Calculated properties

1. NiPtO3 (#148): r²SCAN unit-cell edge length a 5.162 Å, unit-cell parameter c 13.69 Å, density 9.518 g cm⁻³, mean nearest-neighbor separation 1.993 Å
2. Ge2Si2C (Imm2), at 12 GPa: r²SCAN unit-cell edge length a 3.493 Å, b 3.521 Å, unit-cell parameter c 25.21 Å, density 4.572 g cm⁻³, mean nearest-neighbor separation 2.103 Å, minimum distance from Ge to its nearest neighbors 2.029 Å
3. Sc5Sb (#65), at 0.5 GPa: r²SCAN unit-cell edge length a 4.439 Å, b 14.09 Å, unit-cell parameter c 4.478 Å, density 4.110 g cm⁻³, mean nearest-neighbor separation 3.144 Å
4. Ba2SrRuO6 (#148): GGA-PBEsol unit-cell edge length a 6.070 Å, unit-cell parameter c 14.33 Å, density 6.096 g cm⁻³, mean nearest-neighbor separation 2.115 Å